Compound & Functional & Shortest Ni-Ni distance [Å] & Shortest Ni-Si distance [Å] & Shortest Si-Si distance [Å] \\
\hline
Σ3 (55-1)/(117)[1-10] asymmetric tilt grain boundary in fluorite NiSi2 & r²SCAN & 2.43 & 2.20 & 2.37 \\
the (102) twin boundary in MnP-type NiSi & r²SCAN & 2.59 & 2.23 & 2.34 \\